First-principles data

Compound, Case, Method, Remark, Result
H-covered Si(001)-2×1, "reaction SiH4(g) + H* → SiH3* + H2(g) (exchange with a surface group; the molecule's Si atom gives one of its own H atoms to the leaving group, and takes the surface's) at a surface Si atom, 2.36 nm² cell", transition-state theory on rev-vdW-DF2//r2SCAN+rVV10, not checked against measurements, log10 of the rate in s⁻¹ per unoccupied site for gas-phase reactant at 1 Torr crossing the barrier at 400 °C -10.3; log10 of the rate in s⁻¹ per unoccupied site for gas-phase reactant at 1 Torr crossing the barrier at 600 °C -6.6; log10 of the rate in s⁻¹ per unoccupied site for gas-phase reactant at 1 Torr crossing the barrier at 800 °C -4.2; log10 of the rate in s⁻¹ per unoccupied site for gas-phase reactant at 1 Torr crossing the barrier at 1000 °C -2.6
amorphous SiO2 with 4.1×10¹⁴ OH/cm², "reaction O-SiHMe(OEt)* + H2O → O-SiHMe(OH)* + EtOH (co-reactant's ligand exchange; following O-H* + SiHMe(OEt)2 → O-SiHMe(OEt)* + EtOH; the grafted Si is bonded to one O of the surface), 1.45 nm² cell", transition-state theory on RPBE//r2SCAN+rVV10, r2SCAN+rVV10 missed its lab check on barriers; one patch of a glass that a learned potential made, log10 of the rate in s⁻¹ per unoccupied site for gas-phase reactant at 1 Torr crossing the barrier at 100 °C -12.9; log10 of the rate in s⁻¹ per unoccupied site for gas-phase reactant at 1 Torr crossing the barrier at 200 °C -9.9; log10 of the rate in s⁻¹ per unoccupied site for gas-phase reactant at 1 Torr crossing the barrier at 300 °C -8.0; log10 of the rate in s⁻¹ per unoccupied site for gas-phase reactant at 1 Torr crossing the barrier at 400 °C -6.6; log10(k/s⁻¹) from the adsorbed state at 100 °C -4.7